[r2SCAN+rVV10] TcIn15Al16Sb31Se in Cm: shear modulus = 26 GPa, Young's modulus of elasticity = 66 GPa
[r2SCANh] TiGe₂₃N₃₂ in C2/m, monoclinic: magnetic moment per atom = 0.0 μ_B/atom
[r2SCAN+rVV10] LaAlTe in Cmcm, orthorhombic: magnetic moment per atom = 0.0 μ_B/atom
[DFT-r2SCAN] CoPO₄ in Cmcm, orthorhombic: bulk modulus K = 101 GPa
[DFT-HSE06] Ba₂TaAs₃ in Cmcm, orthorhombic: calculated E_gap = 0.0 eV
[DFT-r2SCAN] V₂Re in P-3m1, trigonal, hydrogen interstitial: M_tot(host cell + one H atom) − M_tot(host cell) = 0.00 Bohr magnetons
[DFT-r2SCAN] RbKHf₄Sb₄ON in P4/mmm, tetragonal: mean atomic volume = 26 A^3/atom
[HSE06 with spin-orbit coupling] CuHgBeAlTe₄ in P222₁, orthorhombic: calculated E_gap = 1.5 eV